With LDA, we obtain for Pd3 Zn1 (space group R-3m, No. 166) (at the lattice parameters of Cu3Zn) a mean nearest-neighbour distance of 2.459 angstrom and a mean bond length between the Pd site and its 12 nearest neighbours of 2.545 angstrom.